First-principles data

ZrSi2 (space group Cmcm), dissolved Mn, rich limits set by the pure elements or spontaneous vacancies, ignoring other compounds
functional: r²SCAN
remark: this method missed its lab check
equilibrium activation energy for diffusion by the Zr vacancy mechanism, relative to its most stable site (Zr-rich limit): 9.63 eV
activation energy for Zr-vacancy-mediated diffusion at equilibrium under Si-rich conditions, referenced to the most stable site: 6.46 eV

zirconium monocarbide (ZrC) (space group Fm-3m), dissolved Ti, rich limits set by the pure elements or spontaneous vacancies, ignoring other compounds
functional: r²SCAN
remark: this method missed its lab check; this route is in doubt
equilibrium activation energy for diffusion by the Zr vacancy mechanism, relative to its most stable site (Zr-rich limit): 12.00 eV
activation energy for Zr-vacancy-mediated diffusion at equilibrium under C-rich conditions, referenced to the most stable site: 10.85 eV